When dissociative electron attachment to gas-phase RhOCl2 yielding RhCl2⁻ + O is calculated with ωB97M-V//ωB97X-D3(BJ) (remark: not checked against measurements; unsure, as CCSD(T) disagrees), the E<sub>th</sub> (thermochemical, 0 K) is -0.26 eV.
We ran r2SCAN+rVV10//rev-vdW-DF2 on phosphorus adatom layer on the silicon-terminated Mo<sub>3</sub>Si(110) surface (slab area 1.35 × 10⁻¹⁴ cm² per cell) (remark: not checked against measurements) and found that its E<sub>f</sub> per adsorbate at 13.3 nm⁻² (average, referenced to PH<sub>3</sub>(g) and H<sub>2</sub>(g)) is -0.59 eV and its E<sub>f</sub> per adsorbate at 14.8 nm⁻² (average, referenced to PH<sub>3</sub>(g) and H<sub>2</sub>(g)) is -0.47 eV.
We ran r2SCAN+rVV10//rev-vdW-DF2 on the (131) surface of TiSi2 [Fddd] (outer planes as cut: TiSi2/TiSi2/TiSi2/TiSi2 at depths of 0.0/0.6/2.3/2.9 Å, axes: 4.8 × 8.3 × 8.5 Å) (remark: not checked against measurements) and found that its specific surface energy is 2.0 J/m².
When the gas-phase reaction MnCp(CO)2(PEt3) → MnCp(CO)(PEt3) + CO is calculated with ωB97M-V//PBE0-D3(BJ) (remark: this method missed its lab check; the functionals disagree widely), the bond dissociation enthalpy (BDE) at 298 K is 175.2 kJ mol⁻¹, the Gibbs free energy change of the reaction at 298 K and 1 bar is 116 kJ mol⁻¹, the Gibbs free energy change of the reaction at 500 K and 1 bar is 77 kJ mol⁻¹ and the Gibbs free energy change of the reaction at 700 K and 1 bar is 38 kJ mol⁻¹.
When the reaction 1/2 F2(g) → F(surface) on F-covered Ir(111) at a coverage of 3.9 F atoms/nm², starting from the clean surface (periodic surface cell, 0.76 nm² in area) is calculated with rev-vdW-DF2//r2SCAN+rVV10 (remark: r2SCAN+rVV10 missed its lab check), the integral reaction energy at this coverage, averaged from zero coverage is -2.44 eV and the mean reaction energy between 1.3 nm⁻² and this coverage is -2.43 eV.
When a B interstitial (B<sub>i</sub>) in 4H-silicon carbide (4H phase, 1 × 10^20 cm^-3 of defects with charge +1, ignoring phonon scattering by free carriers) is calculated with HSE06 (partly with r2SCAN force constants) + T-matrix and Boltzmann transport (remark: the same calculation in r2SCAN missed its lab check on dopants that give free carriers; the defect's scattering is probably a little low; from a small supercell, whose images affect the defect strongly), the 300 K lattice thermal conductivity k<sub>⊥c</sub> is 297 W/mK and the lattice thermal conductivity along the c axis at 300 K is 261 W/mK.
We ran scalar-relativistic ωB97M-V on the Rb–Ag pair (neutral atoms, isolated) (lowest electronic state found, head-on collision, vs. center-of-mass energy) (remark: not checked against measurements) and found that its apsis of the collision at 1000 eV is 0.671 Å and its apsis of the collision at 3000 eV is 0.4743 Å.
We ran r2SCAN-D4//ωB97X-D3(BJ) on the gas-phase dissociative electron attachment e⁻ + CBrI → CI⁻ + Br (remark: not checked against measurements) and found that its E<sub>th</sub> (thermochemical, 0 K) is 0.93 eV.
When a short-circuited Pt(110)/Hf<sub>0.5</sub>Zr<sub>0.5</sub>O<sub>2</sub>(001)/Pt(110) capacitor with a polar Pca2_1 film (8 cation planes thick, ordered alloy, fcc Pt strained to fit the film, abrupt single-domain model, polarization counted from cubic fluorite, polarized from bottom to top, with one O moved from the film's outermost layer into the electrode at the bottom interface, one per 79 Å², neutral cell, planes counted from the interface that the polarization points away from) is calculated with r2SCAN+rVV10 (remark: not checked against measurements; the electrode is strained by up to 5.7%; an electrode reconstructed; the defect is spread over several sites), the out-of-plane polar cation–anion displacement δ<sub>z</sub> in cation plane 2 is 0.31 Å, the out-of-plane polar cation–anion displacement δ<sub>z</sub> in cation plane 3 is 0.32 Å, the out-of-plane polar cation–anion displacement δ<sub>z</sub> in cation plane 4 is 0.33 Å, the out-of-plane polar cation–anion displacement δ<sub>z</sub> in cation plane 5 is 0.33 Å, the out-of-plane polar cation–anion displacement δ<sub>z</sub> in cation plane 6 is 0.34 Å and the out-of-plane polar cation–anion displacement δ<sub>z</sub> in cation plane 7 is 0.36 Å.
When an O atom (bonded to 2 In and 1 Ga; 3.53 Å from the defect) at interstitial H (charge -1; as a hydroxyl; nearest metals Ga at 2.6 Å, Zn at 2.6 Å, Zn at 2.8 Å, In at 2.9 Å and In at 3.1 Å) in amorphous InGaZnO4 is calculated with r2SCAN (remark: such values missed their lab check; a learned potential made the glass; metals trap two of the electrons, and in HSE06 such forms are almost never as stable as charge +1), the NQCC C_Q for ¹⁷O is 5.52 MHz and the asymmetry parameter η of the electric field gradient tensor is 0.26.
When a P atom occupying an Al lattice site (P<sub>Al</sub>) in alpha-alumina [R-3c, no. 167] (charge state -2, off-center P, free-carrier scattering neglected, defect concentration 1×10²⁰ cm⁻³, directionally averaged) is calculated with PBEsol (partly with r2SCAN force constants) + T-matrix and Boltzmann transport (remark: the same calculation in r2SCAN missed its lab check on dopants that give free carriers), the κ<sub>L</sub> (300 K, defect mass perturbation only) is 36.4 W/mK.
We ran r2SCAN-D4//ωB97X-D3(BJ) on the gas-phase dissociation AsHBr2 → AsHBr + Br (remark: not checked against measurements) and found that its bond dissociation energy at 0 K is 2.62 eV.
We ran transition-state theory on r2SCAN+rVV10 on the reaction O-H* + CoCp2 → O-Co(C5H5)* + CpH (CoCp2 = bis(cyclopentadienyl)cobalt) at a full inhibitor layer of acetic acid (bound by AcOH + OH* → C2H3O2* + H2O; 0.7 per nm²) on methylated a-SiO<sub>2</sub> representing SiOCH, with surface densities of 2.8 nm⁻² for Si-CH<sub>3</sub> and 1.4 nm⁻² for OH (1.45 nm² supercell, gas pressure 10 Pa) (remark: not checked against measurements; from a constrained structure, not a true saddle; one patch of a glass that a learned potential made; the slab may have a lower form; the true top may be higher; with estimated vibrations) and found that its Arrhenius parameter E<sub>a</sub> for the rate constant from the adsorbed state at 250 °C is 1.62 eV, its log10 of the frequency factor for reaction of the adsorbed molecule in s⁻¹ at 250 °C is 12.1, its lg(k/s⁻¹) for the reaction starting from the adsorbed state, 250 °C is -3.6, its decadic logarithm of the reverse reaction rate constant, k in s⁻¹, at 250 °C is 7.4 and its lg of the reactive collision probability at the surface at 250 °C is -15.2.
When Al at an Ti site in a-TiN (arithmetic mean over sites) is calculated with RPBE on r2SCAN geometries (remark: not checked against measurements; a learned potential made the glass; some hops differ from the host atom's; some hops don't start from their lowest state; sites were chosen for an easy hop of the host's atom), the binding energy to a neighboring Ti vacancy (positive = attractive) is 0.19 eV and the vacancy-mechanism activation energy referenced to Ti self-diffusion, ΔE<sub>m</sub> − E<sub>b</sub> with E<sub>b</sub> positive for attraction is -0.86 eV.
We ran ωB97X-D3(BJ) on gaseous AlOI⁺ (doublet, cation of: iodooxoaluminium) and found that its aluminum–oxygen distance is 1.708 Å, its aluminum–iodine distance is 2.328 Å and its I–Al–O angle is 180 degrees.
We ran HSE06 on the F-vacancy pair (F<sub>O</sub>–V<sub>O</sub>) in monoclinic hafnium oxide (O sites: CN = 4 to Hf, d<sub>avg</sub> = 2.20 Å, and CN = 3 to Hf, d<sub>avg</sub> = 2.08 Å, M = 0 μB (q = +1), 1 μB (q = 0)) (remark: such energies were too low in their lab check) and found that its vertical defect-to-conduction-band transition energy, initial charge 0 is 1.56 eV.